formula  space group  theory  orientation-averaged CLTE at 300 K calculated with r²SCAN+U [×10⁻⁶ K⁻¹]  mean linear thermal expansion coefficient from 300 to 1000 K calculated with r2SCAN+U [×10⁻⁶ K⁻¹]  mode-averaged Gruneisen parameter ⟨γ⟩ at T = 300 K calculated with r²SCAN+U  product of volumetric thermal expansion coefficient and isothermal bulk modulus at 300 K (r2SCAN+U) [MPa/K]
Mn7O8  Fm-3m  r2SCAN+U, quasi-harmonic to first order  10.6  11.8  1.52  4.57